Q: What does vdW-DF2 give for the (101) facet of Co3PdNi2 (No. 123) (thickness t = 4.9 Å) (remark: doubtful: it includes the strain energy of another functional's geometry)?
A: The surface energy is 1.51 J/m2.

Task: estimate the r2SCAN result for the (11-20) facet of Pt2CuZn (No. 166) (thickness t = 6.9 Å).
Answer: surface energy 1.79 J/m2

Q: What does r2SCAN give for the (101) surface of TiBi4 (P4/mcc) (8.9 Å film) (remark: doubtful: it includes the strain energy of another functional's geometry)?
A: The surface energy is 0.47 J/m2.

Task: estimate the HSE06 result for the (100) facet of SrCo2Ga5 (No. 71) (thickness t = 4.0 Å) (remark: doubtful: it includes the strain energy of another functional's geometry).
Answer: surface energy 1.13 J/m2

Task: estimate the HSE06 result for the (001) facet of MgFeF4 (No. 15) (thickness t = 7.1 Å).
Answer: surface energy 0.50 J/m2

Q: What does LDA give for the (110) surface of chalcopyrite CuGaSe2 (I-42d) (5.9 Å film) (remark: doubtful: it includes the strain energy of another functional's geometry)?
A: The surface energy is 0.60 J/m2.

Task: estimate the LDA result for the (010) surface of In2Te (Cmcm) (19.4 Å film) (remark: doubtful: it includes the strain energy of another functional's geometry).
Answer: surface energy 0.46 J/m2

Q: What does MACE-MPA-0 (machine-learned potential) give for the (100) surface of Zr2PtNi2 (P4/mbm) (3.4 Å film)?
A: The surface energy is 1.88 J/m2.

Q: What does TM give for the (101) facet of Ta2Ru3Al (No. 123) (thickness t = 11.8 Å) (remark: doubtful: it includes the strain energy of another functional's geometry)?
A: The surface energy is 3.46 J/m2.

Q: What does PBEsol give for the (001) facet of Pd6Au3In2Sb (No. 71) (thickness t = 6.4 Å)?
A: The surface energy is 1.32 J/m2.

Task: estimate the HSE06 result for the (100) facet of Al2BP2As (No. 119) (thickness t = 7.3 Å) (remark: doubtful: it includes the strain energy of another functional's geometry).
Answer: surface energy 0.82 J/m2

Q: What does HSE06 give for the (10-10) surface of Ca2Mg3Zn (P63/mmc) (5.3 Å film) (remark: doubtful: it includes the strain energy of another functional's geometry)?
A: The surface energy is 0.68 J/m2.

Task: estimate the PBEsol+D3(BJ) result for the (11-20) facet of ordered In0.4Al0.6P (No. 160) (thickness t = 4.0 Å) (remark: doubtful: it includes the strain energy of another functional's geometry).
Answer: surface energy 0.92 J/m2

Task: estimate the mBEEF result for the (010) surface of MnCo2 (Cmcm) (6.3 Å film) (remark: doubtful: it includes the strain energy of another functional's geometry).
Answer: surface energy 1.91 J/m2

Q: What does HSE06 give for the (100) facet of tetragonal barium peroxide (No. 139) (thickness t = 20.8 Å)?
A: The surface energy is 1.02 J/m2.

Q: What does r2SCAN+rVV10 give for the (10-10) facet of CoAlF6 (No. 148) (thickness t = 4.3 Å) (remark: doubtful: it includes the strain energy of another functional's geometry)?
A: The surface energy is 0.51 J/m2.

Task: estimate the PET-MAD-S 1.6 (machine-learned potential) result for the (001) facet of Ti8Nb (No. 139) (thickness t = 6.0 Å).
Answer: surface energy 1.84 J/m2

Q: What does PBEsol give for the (101) facet of Ta4FeRh (No. 124) (thickness t = 7.8 Å)?
A: The surface energy is 2.86 J/m2.

Task: estimate the MACE-MPA-0 (machine-learned potential) result for the (001) facet of ZrPtGe (No. 62) (thickness t = 3.8 Å).
Answer: surface energy 1.66 J/m2

Task: estimate the PET-OMat-S (machine-learned potential) result for the (010) facet of molybdenum diarsenide (No. 12) (thickness t = 9.8 Å).
Answer: surface energy 1.27 J/m2

Q: What does PBEsol give for the (100) facet of BeZnGe2As4 (No. 82) (thickness t = 8.3 Å)?
A: The surface energy is 1.00 J/m2.

Q: What does PET-OMat-S (machine-learned potential) give for the (0001) facet of Mg3YZn3 (No. 176) (thickness t = 6.8 Å)?
A: The surface energy is 0.83 J/m2.

Task: estimate the r2SCAN+rVV10 result for the (110) surface of Hf3Mn2Pd (P4/mmm) (4.5 Å film) (remark: doubtful: it includes the strain energy of another functional's geometry).
Answer: surface energy 1.95 J/m2

Task: estimate the SevenNet-0 (machine-learned potential) result for the (101) surface of CoPd4Al5 (P4/mmm) (8.7 Å film).
Answer: surface energy 1.65 J/m2

Q: What does HSE06 give for the (110) facet of Ti4RuFe3 (No. 123) (thickness t = 4.2 Å) (remark: doubtful: it includes the strain energy of another functional's geometry)?
A: The surface energy is 3.10 J/m2.

Q: What does PBEsol give for the (110) facet of Sc2Pd2Ge (No. 15) (thickness t = 9.5 Å)?
A: The surface energy is 1.64 J/m2.

Task: estimate the r2SCAN result for the (001) surface of TaMoSi (Pnma) (8.0 Å film).
Answer: surface energy 2.50 J/m2

Task: estimate the r2SCAN result for the (101) facet of CaLa4N4 (No. 87) (thickness t = 8.9 Å).
Answer: surface energy 0.67 J/m2

Task: estimate the HSEsol result for the (010) facet of TaRu (No. 65) (thickness t = 10.1 Å) (remark: doubtful: it includes the strain energy of another functional's geometry).
Answer: surface energy 3.24 J/m2

Q: What does r2SCAN give for the (100) facet of HfTiNiSi2 (No. 119) (thickness t = 9.5 Å)?
A: The surface energy is 1.73 J/m2.

Q: What does r2SCAN+D3(BJ)-ATM give for the (010) facet of Rh2O3(II)-type gallium(III) oxide (thickness t = 5.0 Å)?
A: The surface energy is 1.79 J/m2.

Q: What does r2SCAN give for the (100) facet of Na2BaSiSe4 (No. 121) (thickness t = 11.1 Å)?
A: The surface energy is 0.35 J/m2.